First-principles data

A Ta_{Ti} center in rutile (TiO2) (charge 0, spin 1/2, about C2v symmetry, nucleus: Ta with 6 O at 1.96 to 1.99 Å, part of the defect, 8.86 Å from the atom with the most spin) was studied in DFT-HSE06 (remark: transition-metal guests' couplings missed their lab check; the defect's images may have set the spin's place; the isotropic part lacks core polarization; in a test radical the isotropic part was over 25% off the all-electron value), where its anisotropic hf constant b(¹⁸¹Ta) (defined by A∥ = a + 2b) equals 0.02 MHz.